HSE run on orthorhombic Cd3HgS2Te2 (Pmm2) finished: calculated lowest direct band-gap energy E_dir = 1.062 eV
HSE06@PBE run on monoclinic LaCN2Cl (P21/m), -3.6% biaxial strain in the (001) plane, other dimensions held finished: calculated lowest direct band-gap energy E_dir = 5.501 eV
rev-vdW-DF2 run on Cu2CdSiSe2Te2 (Fmm2) finished: calculated lowest direct band-gap energy E_dir = 0.204 eV
WC run on tetragonal hafnium oxide, +4.5% shear strain between [001] and [110] finished: calculated lowest direct band-gap energy E_dir = 4.792 eV; vs experiment: unstrained HfO2 (phase not stated): smallest direct gap 5.9 eV
rVV10 run on monoclinic C3H9ClSn (P21/m), at 1 GPa finished: calculated lowest direct band-gap energy E_dir = 4.409 eV
rSCAN run on tetragonal magnesium acetylide (P42/mnm), +1.5% biaxial strain in the (100) plane finished: calculated lowest direct band-gap energy E_dir = 3.256 eV
HSE run on K3NaNb4O12 (Im-3m), -3.6% biaxial strain in the (111) plane, other dimensions held finished: calculated lowest direct band-gap energy E_dir = 3.024 eV
HSE run on monoclinic NaLiMgZrSe4 (P2/m), -1.5% uniaxial strain along [100] finished: calculated lowest direct band-gap energy E_dir = 1.274 eV, harmonic mean of the directional hole effective masses = 0.450 m0, energy relative to the unstrained structure = 1.303 meV per atom, uniaxial tensile stress (negative in compression) = -1.256 GPa